Rh(C2H4)2 adsorbate on the RhAl(110) slab with mixed Al–Rh termination and a pre-existing adlayer of 5.9 AlCl units per nm², supercell area of 1.01 nm² by optB88-vdW//rev-vdW-DF2 (remark: the same calculation in rev-vdW-DF2 missed its lab check on clean surfaces) -> formation energy w.r.t. Rh(s) + CH4(g) + H2(g) 2.65 eV, adsorption energy difference from the bare surface (positive if weaker) -0.47 eV
HfZrO4 in Pc, La_Hf-W_Hf, polar orthorhombic phase, Hf and Zr in alternate (001) planes, charge -2, spin 3/2, about C1 symmetry, nucleus: O with 1 W at 2.08 Å, 2 Zr at 2.10 to 2.14 Å and 1 La at 2.29 Å, 2.08 Å from the atom with the most spin by HSE06 hybrid DFT -> isotropic ¹⁷O HFCC 1.17 MHz, uniaxial hyperfine constant b of the oxygen-17 nucleus (A∥ = a + 2b) 1.57 MHz, eQV_zz/h at the ¹⁷O nucleus 2.44 MHz, EFG asymmetry parameter η 0.42, ∫(ρ↑ − ρ↓) dV over the atom's Voronoi cell 0.088 electrons, integrated s spin density inside the atomic PAW sphere -0.001 electrons
Si3Ge in the P-4m2 structure with 0.521% substitution of Si by In (1.9×10²⁰ cm⁻³), ordered alloy, periodic neutral dopants, site beside 2 Si and 2 Ge, undoped r2SCAN lattice, site symmetry mm2, no SOC by r2SCAN meta-GGA (remark: the same calculation in HSE06 missed its lab check; another form is close in energy, and other methods may prefer it) -> theoretical change in Eg with doping (host-like valence edge to host-like conduction edge) -0.059 eV
F on O's site in amorphous InGaZnO4 by DD-PBE0 (remark: a learned potential made the glass; not checked against measurements; a lower hop is often missed; one hop doesn't show how mobile it is; the sites that gave a value needn't be typical) -> σ(Ea) over sites, lowest single hop of F, q = +1 0.51 eV
hydroxylated hexagonal La2O3(0001) with 10.0 × 10¹⁴ OH per cm², band of the O-H stretch of weakly hydrogen-bonded OH bonded to Hf and two La (one mode per cell) at the reacting site after the step O-HfCl3* + H2O → O-HfCl2(OH)* + HCl (earlier: HfCl4 binds at O-H and loses Cl as HCl), 1.2 nm² surface cell by r2SCAN+rVV10 (remark: not checked against measurements; one of several forms of this termination; the product may have lower forms) -> IIR per cell (E ⊥ surface) 7.4 km/mol
amorphous multicomponent oxide with In, Ga and Zn cations in a mole ratio of 10:1:1, O atom (neighbours Zn at 1.92 Å (which has 4 O), Ga at 1.94 Å (4 O), In at 2.24 Å (4 O), In at 2.28 Å (5 O); 3.47 Å from the defect) at an O vacancy holding one H (charge 0; as H on metal; the missing O was bonded to 2 In and 1 Ga; nearest metals In at 2.1 Å, Ga at 2.2 Å, In at 2.4 Å, Zn at 3.8 Å and In at 3.9 Å) by HSE06 on r2SCAN geometries (remark: not checked against measurements; a learned potential made the glass; it may ionize in a larger cell; this form is never the stable one in HSE06) -> ¹⁷O Fermi contact term -72.1 MHz, ¹⁷O hyperfine principal value (smallest in magnitude) -58.9 MHz, principal ¹⁷O hyperfine coupling constant of intermediate magnitude -59.2 MHz, largest-magnitude ¹⁷O A-tensor principal component -98.2 MHz
alpha-Al2O3, C_O-Si_Al, charge +2, spin 1/2, about C1 symmetry, nucleus: Al with 5 O at 1.84 to 1.98 Å and 1 C at 2.09 Å, 2.09 Å from the atom with the most spin by HSE06 hybrid DFT -> ²⁷Al CQ -3.52 MHz, EFG asymmetry parameter η 0.68, ∫(ρ↑ − ρ↓) dV over the atom's Voronoi cell 0.028 electrons, integrated s spin density inside the atomic PAW sphere 0.004 electrons, net p-electron spin within the atom's projector augmented-wave sphere 0.010 electrons, d-orbital spin population in the atom's PAW sphere 0.007 electrons
W in Im-3m, ordered alloy formed by replacing 1 out of every 16 W atoms with La, uncharged W15La ordered cell, symmetry Pm-3m, pulled along [100] under uniaxial stress by r2SCAN meta-GGA -> strain perpendicular to both the pulling direction and [010] at 1% axial extension -0.3 %, strain perpendicular to both the pulling direction and [010] at 2.5% axial extension -0.6 %, strain perpendicular to both the pulling direction and [010] at 5% axial extension -1.3 %, strain perpendicular to both the pulling direction and [010] at 7.5% axial extension -1.9 %, strain perpendicular to both the pulling direction and [010] at 10% axial extension -2.6 %, strain perpendicular to both the pulling direction and [010] at 12.5% axial extension -3.4 %
amorphous indium-gallium oxide (1:2 In:Ga), O atom (bonded to 1 In and 3 Ga; to 1 In and 2 Ga without the defect; 3.81 Å from the defect) at an O vacancy (charge +2; the missing O was bonded to 3 In and 1 Ga; nearest metals Ga at 2.3 Å, In at 2.3 Å, In at 2.4 Å, In at 2.7 Å and Ga at 2.9 Å) by r2SCAN meta-GGA (remark: such values missed their lab check; a learned potential made the glass; the sign means little, as η is near 1) -> oxygen-17 quadrupolar coupling C_Q 3.12 MHz, EFG asymmetry parameter η 0.94
wurtzite AlN, Ge_Al-v_N, total magnetization (μB): 1 for q = -1, 0 for q = -2, metastable minimum for q = -1 by DD-r2SCAN (remark: one charge is never the lowest (negative U)) -> (2-/1-) defect level above the top of the valence band 4.68 eV, (2-/1-) defect level below the bottom of the conduction band 1.97 eV
lone Cr adatom on an octahedrally coordinated (1T) PtSe2 monolayer by HSE06//r2SCAN+rVV10 (remark: the same calculation in r2SCAN+rVV10 missed its lab check on barriers; the program warned about an electronic state; may depend on the cell and k-mesh; assumes that the spin changes freely along the path) -> lowest-barrier direction's hop activation energy 0.048 eV
SiC in P63mc, Ga on Si's site at the threading edge (a-type) dislocation, 4H polytype, Burgers vector 1/3⟨11-20⟩, line along [0001], glide plane (1-100), lowest core structure found, one defect per 10.1 Å of line by r2SCAN meta-GGA (remark: this method missed its lab check in Si; may not be converged with the cell's size; a better reconstructed core would probably bind less) -> defect–dislocation interaction energy at defect charge q = -1, with attraction counted as positive 1.43 eV, defect–dislocation interaction energy at defect charge q = 0, with attraction counted as positive 2.37 eV
CCCC(C)O adsorbate on Al/Cu-terminated η2-CuAl(001) slab (axes b < c < a) by r2SCAN+rVV10//rev-vdW-DF2 (remark: the same calculation in rev-vdW-DF2 missed its lab check; the surface itself rearranges) -> formation energy taking CH4(g), H2O(g) and H2(g) as reference states 9.93 eV
TiSi2 in Cmcm, dissolved Y, rich limits set by the pure elements or spontaneous vacancies, ignoring other compounds by PBEsol on r2SCAN geometries (remark: the same calculation in r2SCAN missed its lab check; this route is in doubt) -> activation energy for Ti-vacancy-mediated diffusion at equilibrium under Ti-rich conditions, referenced to the most stable site 8.69 eV, Si-rich equilibrium activation enthalpy of diffusion via V_Ti, with its most stable site as the zero of energy 6.67 eV
a shorted capacitor of polar (Pca21) Hf0.5Zr0.5O2 (111) between Pt(111) electrodes, 6 cation planes thick, ordered alloy, fcc Pt strained to fit the film, abrupt single-domain model, polarization counted from cubic fluorite, with 1 O added for each outermost cation at its top interface by PBEsol with a finer k-mesh on r2SCAN+rVV10 geometries (remark: not checked against measurements; an electrode reconstructed; an energy is sensitive to the k-mesh) -> areal energy difference ΔE/A (polarised up minus polarised down) -0.30 J m⁻²
reaction SiF(CH3)2(N(CH3)2)(g) + HF(g) → SiF2(CH3)(N(CH3)2)(g) + CH4(g) by r2SCAN-D4//ωB97X-D3(BJ) (remark: the same calculation in ωB97M-V missed its lab check on activation energies) -> activation enthalpy ΔH‡ at 298 K for the singlet pathway from isolated reactants 97.6 kJ/mol